When B4 MgS (gap: HSE06, wavelength: 589, thickness: 500) is calculated with r2SCAN with independent particles and HSE06's gap, at long wavelengths, the long-wave refractive index by independent particles is 1.97 and the long-wave birefringence by independent particles is 0.015. When MgS (B1, Fm-3m) is measured, the refractive index is 2.271 (at 589 nm).
When RhOF [No. 84] (gap: HSE06, wavelength: 589, thickness: 500) is calculated with r2SCAN with independent particles and HSE06's gap, at long wavelengths, the long-wave refractive index by independent particles is 2.78 and the long-wave birefringence by independent particles is 0.179.
When IrPS [Pca21] (gap: HSE06, wavelength: 589, thickness: 500) is calculated with r2SCAN+rVV10 with independent particles and HSE06's gap, at long wavelengths, the long-wave refractive index by independent particles is 3.43 and the long-wave birefringence by independent particles is 0.014.
We ran r2SCAN with independent particles and HSE06's gap, at long wavelengths on M-type TaLuO4 [No. 15] (gap: HSE06, wavelength: 589, thickness: 500) and found that its long-wave refractive index by independent particles is 2.07 and its long-wave birefringence by independent particles is 0.096.